Calculations on Fe3IrO6 (Ia-3) with r²SCAN yield a theoretical density of 7.20 g/cm³, an energy relative to competing phases of 88 meV atom⁻¹ and a crystal binding energy relative to isolated atoms of 5.21 eV per atom.
Calculations on Na2HfS3 (Cmcm, #63) with HSE yield a calculated bandgap energy of 2.2 eV.
Calculations on Fe3Sn6Sb (C2/m) with r²SCAN yield a theoretical density of 7.91 g/cm³, an energy relative to competing phases of 234 meV atom⁻¹, a crystal binding energy relative to isolated atoms of 3.38 eV per atom and a DOS(EF) of 0.47 per eV per atom.
With PBEsol+DMFT at 600 K with a fixed double counting, we obtain for Fe4Rh (I4/m, #87) (double counting: fixed, bands: pbesol, kelvin: 600) a magnetic-ion character at the poorer band edge in DMFT, set to 0 if gapless or if a wide band determines the gap of 0.00 % and a site-averaged persistent magnetic moment μ_Fe in DMFT of 2.22 Bohr magnetons.
Calculations on a (211) slab of Mo2O3 (Pbcn, #60) with r²SCAN yield a workfunction of 4.5 eV.
With r2SCAN+U, we obtain for a (121) slab of Ag2NiCrF7 weberite an E_surf of 0.8 J m⁻².
With r²SCAN, we obtain for ScAgC (I4/mmm, #139) a total magnetic moment per atom of 0.0 μ_B/atom.
With r²SCAN, we obtain for the (101) surface of NbRe2Rh5 (Pmmn) a workfunction of 4.4 eV.
With r²SCAN, we obtain for KCN (P1) a mean atomic volume of 22 A^3/atom.
With r2SCAN+U, we obtain for SrMn3O4 (Cm, #8) a total magnetic moment per atom of 0.0 μ_B/atom.
Calculations on Th3IrO4H4 (P4/mmm, #123) with HSE yield a calculated bandgap energy of 0.0 eV.
With r2SCAN+U+rVV10, we obtain for CoSn2O6 (P-1, #2) a calculated bandgap energy of 1.5 eV.
Calculations on YScTi2Fe6Al2 (Pm, #6) with r²SCAN yield a mean atomic volume of 15 A^3/atom.
Calculations on GeRuSiO6 (P2_1, #4) with r²SCAN yield a formation enthalpy of -1.9 eV per atom.
With r2SCAN+DMFT at 600 K with a fixed double counting, we obtain for FeRh2Al3 (P4/mmm, #123) (double counting: fixed, bands: r2scan, kelvin: 600) a magnetic-ion character at the poorer band edge in DMFT, set to 0 if gapless or if a wide band determines the gap of 0.00 %.
Calculations on CaPtTe (F-43m) with r2SCAN+rVV10 yield a total magnetic moment per atom of 0.0 μ_B/atom.
Calculations on Ni2Cu3 (R-3m, #166) with r²SCAN (remark: the magnetic order is undecided) yield a largest site-resolved magnetic moment of 0.71 Bohr magnetons, a magnetization of 0.00 T, a Fermi-level spin polarization magnitude of 0.00 % and an energy gain of the FM state over the most stable alternative spin configuration of -2 meV per magnetic atom.
Calculations on Ta9W3Fe14 (R3m, #160) with r²SCAN yield a mean atomic volume of 14 A^3/atom.
Calculations on BeNiAlO4 (Pnma, #62) (double counting: following, bands: pbesol, kelvin: 600) with PBEsol+DMFT at 600 K, paramagnetic yield a DMFT band gap in the paramagnetic phase of 0.0 eV, a largest dynamically screened local magnetic moment along a single axis in the paramagnetic phase (DMFT) of 0.99 Bohr magnetons and a largest equal-time local moment ⟨m_z²⟩^(1/2) from dynamical mean-field theory (DMFT) of 1.35 Bohr magnetons.
Calculations on a (010) slab of Ca6Mg3Al (P2_1/m, #11) with r²SCAN yield an E_surf of 0.6 J m⁻².
With r2SCAN+rVV10, we obtain for Mg3SbO (Pm-3m) a total magnetic moment per atom of 0.0 μ_B/atom.
Calculations on a (102) slab of Mn2Co4SiAs (I4_1/amd, #141) with r²SCAN yield a workfunction of 4.5 eV.
Calculations on orthorhombic Sb2Se3 (Pnma) with r2SCAN+rVV10 yield a shear modulus G of 14 GPa and an elastic modulus of 36 GPa.
With r²SCAN, we obtain for ZrVZn (Pmma, #51) a theoretical density of 6.87 g/cm³, an energy relative to competing phases of 36 meV atom⁻¹, a crystal binding energy relative to isolated atoms of 4.12 eV per atom and a DOS(EF) of 0.84 per eV per atom.
With r2SCAN+rVV10, we obtain for Ba2Ta4Se3S5 (Pm, #6) a total magnetic moment per atom of 0.0 μ_B/atom.
With r²SCAN, we obtain for Ta2ON2 (Pnma, #62) (remark: without spin-orbit coupling) a calculated bandgap energy of 0.1 eV.
With r2SCAN+rVV10, we obtain for AgZn2InSe4 (I-4, #82) a calculated bandgap energy of 0.9 eV.
With r²SCAN, we obtain for GaRuNbO6 (P21/c) a total magnetic moment per atom of 0.0 μ_B/atom.
Calculations on LaCr2Fe2Al8 (Fmmm, #69) with r²SCAN yield a shear modulus G of 78 GPa and an elastic modulus of 185 GPa.
Calculations on ZrGe2N4 (Pnma, #62) with r²SCAN yield a theoretical density of 5.23 g/cm³, an energy relative to competing phases of 30 meV atom⁻¹ and a crystal binding energy relative to isolated atoms of 5.34 eV per atom.
With r2SCAN+rVV10, we obtain for a (0001) slab of CrSBr (P-3m1, #164) an E_surf of 0.1 J m⁻².
Calculations on MgZrAs2Se6 (P2_1/c, #14) with r2SCAN+rVV10 yield a formation enthalpy of -0.8 eV per atom.